Computed values

At the r²SCAN level, the (01-12) surface plane of CaMg3C4O12 (space group R32) (terminated by half a plane of O over MgC, half a plane of O and O) shows a filled surface states above valence top of 0.39 eV, an empty surface states below conduction bottom of 0.19 eV and a tensile surface stress averaged over directions of 1.1 N/m.
At the r²SCAN level, the (100) surface plane of NbTbBa2O6 (space group I4/m) (terminated by O over O and Ba2TbNbO2) (remark: 4f levels left out) shows a filled surface states above valence top of 0.37 eV and a tensile surface stress averaged over directions of 0.2 N/m.
According to r²SCAN, the (10-11) surface plane of rubidium hexafluoroantimonate (space group R-3) (terminated by half a plane of Rb over F) has a filled surface states above valence top of 0.13 eV and a tensile surface stress averaged over directions of -0.2 N/m.
According to r²SCAN, the (110) surface plane of Zn2CsHP2O8 (space group Cmce) (terminated by O (out of PO) over O, P (out of PO) and O) has a filled surface states above valence top of 0.42 eV and a tensile surface stress averaged over directions of 0.3 N/m.
According to r²SCAN, the (100) surface plane of LiZnPO4·H2O (space group Pna21) (terminated by H (out of H2O) over OH (out of H2O), O, Zn and PO) has a filled surface states above valence top of 0.52 eV and a tensile surface stress averaged over directions of -0.2 N/m.
At the r²SCAN level, the (110) surface plane of Sn2PdRuNb2 (space group I-42d) (terminated by Sn2PdRuNb2 over Sn2PdRuNb2) shows a filled surface states above valence top of 0.29 eV, an empty surface states below conduction bottom of 0.37 eV and a tensile surface stress averaged over directions of 2.0 N/m.
According to r2SCAN+rVV10, the (100) surface of Ba4Zr3S10 (space group I4/mmm) (ending in Ba4Zr3S10 over Ba4Zr3S10) has a filled surface states above valence top of 0.40 eV and a tensile surface stress averaged over directions of 0.9 N/m.
At the r²SCAN level, the (010) surface of Ca2SiO4 (space group P21/c) (ending in Ca over O, O, Ca and O) shows a filled surface states above valence top of 0.69 eV, an empty surface states below conduction bottom of 1.21 eV and a tensile surface stress averaged over directions of -0.2 N/m.
According to r2SCAN+rVV10, the (101) surface of Ag2Ti2P2S11 (space group Pnma) (ending in 2 S over AgS3) has a filled surface states above valence top of 0.24 eV and a tensile surface stress averaged over directions of 0.3 N/m.
According to r2SCAN+U, the (01-12) surface plane of VKCs2F6 (space group R-3m) (terminated by half a plane of Cs over F) has a filled surface states above valence top of 0.12 eV and a tensile surface stress averaged over directions of 0.3 N/m.
According to r²SCAN, the (11-1) surface plane of La2O4 (space group C2/m) (terminated by O over O and La) has a filled surface states above valence top of 0.34 eV and a tensile surface stress averaged over directions of 1.6 N/m.
According to r²SCAN, the (100) surface of LaScF6 (space group Fm-3m) (ending in F over LaScF4) has a filled surface states above valence top of 1.01 eV, an empty surface states below conduction bottom of 0.37 eV and a tensile surface stress averaged over directions of 0.3 N/m.
At the r2SCAN+U level, the (010) surface plane of V4Sc2O9 (space group P2/c) (terminated by 3 O over 4 O) shows a filled surface states above valence top of 0.61 eV and a tensile surface stress averaged over directions of 0.9 N/m.
At the r²SCAN level, the (11-20) surface plane of PdSrTeO6 (space group P312) (terminated by 2 O over O) shows a filled surface states above valence top of 1.13 eV, an empty surface states below conduction bottom of 0.46 eV and a tensile surface stress averaged over directions of 0.5 N/m.
According to r2SCAN+rVV10, the (001) surface plane of Sr5Sb3F (space group I4/mcm) (terminated by half a plane of SbF over 2 Sr) has a filled surface states above valence top of 0.11 eV, an empty surface states below conduction bottom of 0.22 eV and a tensile surface stress averaged over directions of -0.9 N/m.
According to r²SCAN, the (010) surface plane of monocalcium arsenate (space group P-1) (terminated by half a plane of H over H and O) has a filled surface states above valence top of 0.39 eV and a tensile surface stress averaged over directions of 0.6 N/m.
At the r²SCAN level, the (101) surface plane of MgBaSi (space group Pnma) (terminated by Ba over BaSi) shows a filled surface states above valence top of 0.13 eV and a tensile surface stress averaged over directions of 0.7 N/m.
At the r2SCAN+U+rVV10 level, the (01-15) surface plane of chromium(III) bromide (space group R-3) (terminated by Br over Br) shows a filled surface states above valence top of 0.26 eV, an empty surface states below conduction bottom of 0.42 eV and a tensile surface stress averaged over directions of 0.0 N/m.
According to r²SCAN, the (011) surface plane of CuBiO3 (space group Pnma) (terminated by half a plane of O over half a plane of Cu, half a plane of O and Bi) has a filled surface states above valence top of 0.35 eV and a tensile surface stress averaged over directions of -0.2 N/m.
According to r²SCAN, the (101) surface plane of PbFCl-type yttrium sulfide fluoride (terminated by S over F) has a filled surface states above valence top of 0.33 eV and a tensile surface stress averaged over directions of 2.5 N/m.
At the r2SCAN+rVV10 level, the (101) surface plane of ReCs2O3Cl3 (space group Pnma) (terminated by 2 Cl over CsCl) shows a filled surface states above valence top of 0.63 eV, an empty surface states below conduction bottom of 0.17 eV and a tensile surface stress averaged over directions of 0.0 N/m.
According to r2SCAN+U, the (1-10) surface plane of FeVO4·H2O (space group P-1) (terminated by H (out of H2O) over OH (out of H2O) and O) has a filled surface states above valence top of 0.29 eV and a tensile surface stress averaged over directions of 0.8 N/m.
At the r²SCAN level, the (001) surface plane of RhZnF5 (space group C2/c) (terminated by half a plane of Rh over F) shows a filled surface states above valence top of 0.13 eV and a tensile surface stress averaged over directions of 0.2 N/m.
According to r2SCAN+U, the (001) surface plane of CoBaP2O7 (space group P-1) (terminated by BaO over PO2) has a filled surface states above valence top of 0.55 eV and a tensile surface stress averaged over directions of -0.3 N/m.